| Compound | Case | Method | Remark | Result |
|---|---|---|---|---|
| Σ27 (115)[1-10] symmetric tilt grain boundary in fcc Ir | - | PBEsol + Landauer transport | the same calculation in r2SCAN missed its lab check | areal resistance 0.596 fΩ m²; mean electron reflectivity 55.1 %; G/A (Landauer) 0.9251 ×10¹⁵ S/m² |
| iridium on the aluminum sublattice at the asymmetric Σ75 boundary between (3 -4 0) and (2 -11 10) grains of CsCl-type IrAl misoriented by 52.2° | most stable configuration found, antisite areal density 1.49 nm⁻² | LAK + Landauer transport | the same calculation in r2SCAN missed its lab check on pure metals' clean boundaries; a lower structure may exist; may not be converged | areal resistance 10.9 fΩ m²; mean electron reflectivity 75.4 %; G/A (Landauer) 0.06918 ×10¹⁵ S/m² |
| bcc Mo(110) / L12 Al3Li(111) junction | from bottom to top, 12:3 cell coincidence, strain no more than 2.5%, close-packed rows aligned | LAK + Landauer transport | the same calculation in r2SCAN missed its lab check on sharp joins of pure metals; an idealized interface | areal resistance 1.49 fΩ m²; mean electron reflection probability for incidence from the lower Mo 64.2 %; averaged electron reflection probability from the overlying Al3Li side 55.0 %; G/A (Landauer) 0.3998 ×10¹⁵ S/m² |
| fcc Al/CsCl-type RuAl interface with (111)/(110) orientation | from bottom to top, 13:7 cell coincidence, strain no more than 1.2%, close-packed rows aligned | PBEsol + Landauer transport | the same calculation in r2SCAN missed its lab check on sharp joins of pure metals; an idealized interface | areal resistance 1.28 fΩ m²; mean electron reflection probability for incidence from the lower Al 66.1 %; averaged electron reflection probability from the overlying RuAl side 63.0 %; G/A (Landauer) 0.5048 ×10¹⁵ S/m² |
| the Σ5 (110)/(7-10)[001] asymmetric tilt grain boundary in fcc Cu | - | PBEsol + Landauer transport | the same calculation in r2SCAN missed its lab check | areal resistance 0.209 fΩ m²; mean probability of electron backscattering into the (110) grain for incidence from that grain 21.1 %; mean probability of electron backscattering into the (7-10) grain for incidence from that grain 17.6 %; G/A (Landauer) 0.9265 ×10¹⁵ S/m² |
| the Σ43 (335)[1-10] symmetric tilt grain boundary in rock-salt TiC | - | r2SCAN + Landauer transport | this method missed its lab check on pure metals' clean boundaries | areal resistance 20.3 fΩ m²; mean electron reflectivity 87.0 %; G/A (Landauer) 0.04290 ×10¹⁵ S/m² |
| fcc rhodium (111) junction with a 7-atomic-plane hcp ruthenium (0001) liner | listed from the bottom up, strained by up to 0.4%, close-packed rows parallel, the two leads twinned | PBEsol + Landauer transport | the same calculation in r2SCAN missed its lab check on sharp joins of pure metals; an idealized interface | areal resistance 0.507 fΩ m²; mean electron reflectivity 52.8 %; G/A (Landauer) 1.041 ×10¹⁵ S/m² |
| the Σ5 (310)[001] symmetric tilt grain boundary in rock-salt HfN | - | LAK + Landauer transport | the same calculation in r2SCAN missed its lab check on pure metals' clean boundaries; a lower structure may exist | areal resistance 1.96 fΩ m²; mean electron reflectivity 68.3 %; G/A (Landauer) 0.3483 ×10¹⁵ S/m² |
| bcc Mo(110) / 28.3 O atoms per nm² / bcc W(110) junction | bottom-up layer order, up to 0.3% applied strain, close-packed rows parallel | r2SCAN + Landauer transport | this method missed its lab check on sharp joins of pure metals; an idealized interface | areal resistance 35.6 fΩ m²; mean electron reflection probability for incidence from the lower Mo 97.6 %; mean electron reflectivity seen from the upper W 96.6 %; G/A (Landauer) 0.02725 ×10¹⁵ S/m² |
| interface between NaCl-type TiN(001) and fcc Rh(111) | stacking from bottom to top, 11:16 coincidence cell, strain ≤ 1.2%, close-packed rows rotated by 4° from one crystal to the next | LAK + Landauer transport | the same calculation in r2SCAN missed its lab check on sharp joins of pure metals; an idealized interface | areal resistance 1.73 fΩ m²; mean electron reflection probability 1 − ⟨T⟩, incident from the bottom TiN lead 63.1 %; mean electron reflectivity seen from the upper Rh 81.3 %; G/A (Landauer) 0.4174 ×10¹⁵ S/m² |
| [1-210]-tilt symmetric grain boundary on (10-13) in hcp-Re | - | r2SCAN + Landauer transport | this method missed its lab check | areal resistance 0.544 fΩ m²; mean electron reflectivity 43.0 %; G/A (Landauer) 0.7896 ×10¹⁵ S/m² |
| bcc Ta(110) / MnP-type NiSi(010) junction | stacking from bottom to top, 11:3 coincidence cell, strain ≤ 0.8%, close-packed rows rotated by 7° from one crystal to the next | LAK + Landauer transport | the same calculation in r2SCAN missed its lab check on sharp joins of pure metals; an idealized interface; a lower structure may exist | areal resistance 2.26 fΩ m²; mean electron reflection probability for incidence from the lower Ta 82.3 %; averaged electron reflection probability from the overlying NiSi side 47.7 %; G/A (Landauer) 0.2880 ×10¹⁵ S/m² |